Simulation summary

formula  symmetry  case  measured  functional  result
nickel cobalt telluride (NiCoTe3)  C2/m, no. 12  -  -  r²SCAN+rVV10  density 7.59 g/cm³; energy above competing phases 8 meV/atom; cohesive energy 3.69 eV/atom; states at Fermi level 0.39 per eV per atom
MgAuO2(NO3)  Pbca, no. 61  treated as non-magnetic  -  r²SCAN+rVV10  density 5.32 g/cm³; cohesive energy 4.07 eV/atom
SiO2  I-43m, no. 217  -  SiO2 (hexagonal quartz-like): density 2.65 g/cm³; SiO2 (α-quartz, P3121): cohesive energy 6.3861 eV per atom (0 K)  DFT-r2SCAN  density 1.77 g/cm³; energy above competing phases 16 meV/atom; cohesive energy 6.46 eV/atom
aluminum vanadium oxide (Al2VO4)  Cmcm, no. 63  -  -  r²SCAN+U  density 4.17 g/cm³; energy above competing phases 50 meV/atom
ScIn3Se6  P3m1  -  -  r²SCAN+rVV10  density 5.30 g/cm³; energy above competing phases 13 meV/atom; cohesive energy 3.82 eV/atom
BeB2C2  Pm, no. 6  -  -  DFT-r2SCAN  density 2.29 g/cm³; energy above competing phases 29 meV/atom; cohesive energy 6.41 eV/atom
silver gallium arsenide (AgGa2As)  P1, no. 1  -  -  r²SCAN+rVV10  density 6.69 g/cm³; energy above competing phases 40 meV/atom; cohesive energy 3.26 eV/atom; states at Fermi level 0.17 per eV per atom
scandium oxide (Sc3O4)  Pnma, no. 62  -  -  DFT-r2SCAN  density 4.26 g/cm³; energy above competing phases 59 meV/atom; cohesive energy 6.96 eV/atom; states at Fermi level 0.35 per eV per atom